{"formula": "Ru", "sg": "P63/mmc", "case": "randomly placed Pt atoms on Ru sites, 3.1 per 100 lattice sites", "xc": "DFT-PBEsol", "shortest Pt–Pt distance [Å]": 2.67, "minimum Pt–Ru nearest-neighbor distance [Å]": 2.63, "shortest Ru–Ru distance [Å]": 2.57}